{"formula": "a-Si:H (10% H, H12Si108 cell)", "case": "reaction Si-H + NH3 → Si-NH2 + H2 of one molecule with one Si-H bond, averaged over 3 representative bonds", "xc": "PBE0-D3(BJ) on r²SCAN+rVV10 geometries", "remark": "barely checked against measurements; a learned potential made the glass; some cells of the glass have a lower form; probably about 0.2 eV too low, to judge by coupled cluster on molecules", "reaction barrier measured from the free molecule and the empty glass [eV]": 1.14}
{"formula": "an extra Ir atom in amorphous CaMgSi2O6", "case": "charge 0, mean over cells' lowest sites", "xc": "r²SCAN+rVV10 on r²SCAN geometries", "remark": "not checked against measurements; a learned potential made the glass", "solution energy with respect to elemental bulk Ir [eV]": 3.78, "solution energy relative to a free Ir atom [eV]": -3.80}
{"formula": "α-cristobalite SiO2(101), 4.9 ≡Si–OH per nm²", "case": "one impact of a neutral 25 eV Ar atom, normal incidence, impact parameter 0.60 Å to H (0.1 Å above the top) and 1.31 Å to O (0.3 Å below the top), slab at 0 K", "xc": "r²SCAN molecular dynamics", "remark": "the total energy wasn't well conserved; one trajectory, not a mean", "largest recoil energy imparted to any one silicon atom of the target [eV]": 1.32, "largest recoil energy imparted to any one oxygen atom of the target [eV]": 5.22, "largest recoil energy imparted to any one hydrogen atom of the target [eV]": 1.83}
{"formula": "HfZrO4", "sg": "#2", "case": "Hf-site La, ordered phase of the alloy", "xc": "DD-RSH-CAM", "La displacement from the ideal lattice site, charge state +1 [Å]": 0.27}